Within DFT-PBEsol, ordered Cd<sub>0.75</sub>Hg<sub>0.25</sub>SnSe (P3m1) is found to have a density of states within about 0.4 eV of the Fermi level of 0.326 states/eV per atom, a highest zone-centre vibration of the computed cell of 152.8 cm⁻¹ and an energy of mixing from HgSnSe and CdSnSe in the P3m1 structure of 0.858 meV/atom.